Simulation summary

* Sc5Ru4Rh [P4/mmm], ruthenium-99 Mössbauer spectra: r²SCAN average Mössbauer isomer shift (IS) referenced to ruthenium metal -0.12 mm/s
* MgRuZn3 [P2/m], ruthenium-99 Mössbauer spectra: r²SCAN average Mössbauer isomer shift (IS) referenced to ruthenium metal -0.59 mm/s
* Zr4MoRu3 [P4/mmm], 99Ru Mössbauer spectrum: r²SCAN average Mössbauer isomer shift (IS) referenced to ruthenium metal -0.06 mm/s
* Tb3Ru4Al12 [P6_3/mmc], ruthenium-99 Mössbauer spectra: r²SCAN average Mössbauer isomer shift (IS) referenced to ruthenium metal -0.25 mm/s
* Nb6MnRu5 [Immm], 99Ru Mössbauer spectrum: r²SCAN average Mössbauer isomer shift (IS) referenced to ruthenium metal 0.05 mm/s
* Ru4O3F9 [P1], ruthenium-99 Mössbauer spectra: r²SCAN average Mössbauer isomer shift (IS) referenced to ruthenium metal -0.51 mm/s
* CaV2Ru3 [P4/mmm], 99Ru Mössbauer spectrum: r²SCAN average Mössbauer isomer shift (IS) referenced to ruthenium metal 0.03 mm/s
* Y2Ru3Si5 [P4/mnc], ruthenium-99 Mössbauer spectra: r²SCAN average Mössbauer isomer shift (IS) referenced to ruthenium metal -0.31 mm/s
* CrRu3Ir12 [P4/mmm], ruthenium-99 Mössbauer spectra: r²SCAN average Mössbauer isomer shift (IS) referenced to ruthenium metal -0.20 mm/s
* Hf5Ru6Al [Immm], 99Ru Mössbauer spectrum: r²SCAN average Mössbauer isomer shift (IS) referenced to ruthenium metal -0.17 mm/s
* Hf2Ru3In [P4/mmm], ruthenium-99 Mössbauer spectra: r²SCAN average Mössbauer isomer shift (IS) referenced to ruthenium metal -0.32 mm/s
* ScZr3Ru4 [R-3m], ruthenium-99 Mössbauer spectra: r²SCAN average Mössbauer isomer shift (IS) referenced to ruthenium metal -0.07 mm/s
* Ru3GaAl2 [Cmmm], 99Ru Mössbauer spectrum: r²SCAN average Mössbauer isomer shift (IS) referenced to ruthenium metal -0.45 mm/s
* Ti2FeRu4RhB2 [P2/m], ruthenium-99 Mössbauer spectra: r²SCAN average Mössbauer isomer shift (IS) referenced to ruthenium metal -0.11 mm/s
* Hf6CoRu5 [Immm], 99Ru Mössbauer spectrum: r²SCAN average Mössbauer isomer shift (IS) referenced to ruthenium metal -0.04 mm/s
* Zr2TaRu5B2 [P4/mbm], ruthenium-99 Mössbauer spectra: r²SCAN average Mössbauer isomer shift (IS) referenced to ruthenium metal -0.14 mm/s
* Ru2Zn3Sn2 [Pnma], ruthenium-99 Mössbauer spectra: r²SCAN average Mössbauer isomer shift (IS) referenced to ruthenium metal -0.61 mm/s
* Zr5CoRu4 [P4/mmm], ruthenium-99 Mössbauer spectra: r²SCAN average Mössbauer isomer shift (IS) referenced to ruthenium metal -0.02 mm/s
* V2CrRu3 [Cmmm], ruthenium-99 Mössbauer spectra: r²SCAN average Mössbauer isomer shift (IS) referenced to ruthenium metal 0.04 mm/s
* Na3RuO4 [C2/m], ruthenium-99 Mössbauer spectra: r²SCAN average Mössbauer isomer shift (IS) referenced to ruthenium metal 0.02 mm/s
* TiRu5Ga4 [P4/mmm], ruthenium-99 Mössbauer spectra: r²SCAN average Mössbauer isomer shift (IS) referenced to ruthenium metal -0.47 mm/s
* Sc2TiRu3 [P4/mmm], ruthenium-99 Mössbauer spectra: r²SCAN average Mössbauer isomer shift (IS) referenced to ruthenium metal -0.06 mm/s
* ordered RuSb0.5As1.5 [Pm], ruthenium-99 Mössbauer spectra: r²SCAN average Mössbauer isomer shift (IS) referenced to ruthenium metal -0.46 mm/s
* Ru5GaAl6 [Immm], ruthenium-99 Mössbauer spectra: r²SCAN average Mössbauer isomer shift (IS) referenced to ruthenium metal -0.46 mm/s
* Sc3WRu4 [R-3m], 99Ru Mössbauer spectrum: r²SCAN average Mössbauer isomer shift (IS) referenced to ruthenium metal -0.07 mm/s
* La5Ru19P12 [P-62m], ruthenium-99 Mössbauer spectra: r²SCAN average Mössbauer isomer shift (IS) referenced to ruthenium metal -0.42 mm/s
* MnRu3Ga2 [Cmmm], ruthenium-99 Mössbauer spectra: r²SCAN average Mössbauer isomer shift (IS) referenced to ruthenium metal -0.43 mm/s
* Ti6NbRu5 [Immm], ruthenium-99 Mössbauer spectra: r²SCAN average Mössbauer isomer shift (IS) referenced to ruthenium metal 0.04 mm/s
* Sc6MgRu5 [Immm], ruthenium-99 Mössbauer spectra: r²SCAN average Mössbauer isomer shift (IS) referenced to ruthenium metal -0.10 mm/s
* Ag3RuO4 [P-1], ruthenium-99 Mössbauer spectra: r²SCAN average Mössbauer isomer shift (IS) referenced to ruthenium metal 0.00 mm/s
* Y2Ru5GeSi2 [P4/mbm], 99Ru Mössbauer spectrum: r²SCAN average Mössbauer isomer shift (IS) referenced to ruthenium metal -0.44 mm/s
* Sr2Ru7O18 [P-1], ruthenium-99 Mössbauer spectra: r²SCAN average Mössbauer isomer shift (IS) referenced to ruthenium metal -0.08 mm/s